{"formula": "trigonal Cs3AgMoWO8", "sg": "P3m1", "xc": "DFT-PBEsol", "ΔHf [eV/atom]": -1.94}
{"formula": "cubic K2YO6I", "sg": "Fm-3m", "xc": "vdW-DF-cx", "mean atomic volume [Å3/atom]": 14.3}
{"formula": "orthorhombic SrMnSnSb", "sg": "Cmcm", "xc": "MACE-MPA-0 (machine-learned potential)", "remark": "doubtful: it relaxed to a cell whose proportions differ from the given one's by over 8%", "ΔHf [eV/atom]": -0.39}
{"formula": "NiAs-type BaO", "sg": "P63/mmc", "xc": "PET-OMat-S (machine-learned potential)", "mean atomic volume [Å3/atom]": 21.4}
{"formula": "orthorhombic Co2RhNi3Zn6", "sg": "Immm", "xc": "DFT-PBEsol", "near-Fermi-level density of states (DOS, window half-width ≈ 0.4 eV) [states/eV per atom]": 0.725}
{"formula": "orthorhombic TaNbAsP", "sg": "Pmm2", "xc": "DFT-r2SCAN", "mean atomic volume [Å3/atom]": 16.7}
{"formula": "rhombohedral MgZnTiSnO6", "sg": "R3", "xc": "RPA@r2SCAN", "ΔHf [eV/atom]": -2.48}
{"formula": "monoclinic Y3AlIn2O9", "sg": "Cc", "xc": "DFT-r2SCAN", "crystal density [g/cm^3]": 5.615, "average nearest-neighbor distance ⟨dNN⟩ [Å]": 2.027, "lattice parameter a [Å]": 10.65, "lattice parameter b [Å]": 6.150, "cell parameter along the c axis [Å]": 12.06, "conventional-cell β [deg]": 91.03}
{"formula": "tetragonal Ba2VO4", "sg": "I4/mmm", "case": "+1% biaxial strain in the (100) plane", "xc": "DFT-PBEsol", "net spin moment [μB per atom]": 0.11}
{"formula": "cubic CaCuAgIn", "sg": "F-43m", "xc": "DFT-HSE06", "remark": "without LO-TO splitting", "ω_max(Γ) [cm⁻¹]": 206}
{"formula": "orthorhombic Zr3Zn", "sg": "Pmmm", "xc": "WC", "calculated bandgap [eV]": 0.00}
{"formula": "orthorhombic SrCaAuAg", "sg": "Amm2", "xc": "r2SCAN+SOC", "near-Fermi-level density of states (DOS, window half-width ≈ 0.2 eV) [states/eV per atom]": 0.590, "average electron speed at the Fermi level [10⁵ m/s]": 4.724}